Task: estimate the r²SCAN+rVV10 result for LaThN2I [P21/m].
Answer: bulk modulus 52 GPa

Task: estimate the DFT-r2SCAN result for CsSc(HPO4)2 [P21/c].
Answer: bulk modulus 47 GPa

Q: What does DFT-r2SCAN give for Cu$_{2}$BaAs$_{2}$ [No. 139]?
A: The bulk modulus is 63 GPa.

Q: What does r²SCAN+rVV10 give for Ag$_{2}$IF·H$_{2}$O [No. 4]?
A: The bulk modulus is 36 GPa.

Q: What does DFT-r2SCAN give for Al$_{3}$Hf$_{3}$N [No. 227]?
A: The bulk modulus is 153 GPa.

Q: What does DFT-r2SCAN give for LaScGe3 [P63/mmc]?
A: The bulk modulus is 80 GPa.

Q: What does DFT-r2SCAN give for Ba3Sr2Pd2 [C2/m]?
A: The bulk modulus is 15 GPa.

Task: estimate the DFT-r2SCAN result for Cu$_{6}$HfY [No. 25].
Answer: bulk modulus 113 GPa

Q: What does DFT-r2SCAN give for ZnIrRhSi [No. 216]?
A: The bulk modulus is 251 GPa.

Task: estimate the DFT-r2SCAN result for AlTiSi [No. 63].
Answer: bulk modulus 128 GPa

Q: What does r²SCAN+rVV10 give for SnSr$_{2}$Te$_{4}$ [No. 40]?
A: The bulk modulus is 25 GPa.

Q: What does DFT-r2SCAN give for Nb$_{4}$TaSi$_{3}$ [No. 140]?
A: The bulk modulus is 205 GPa.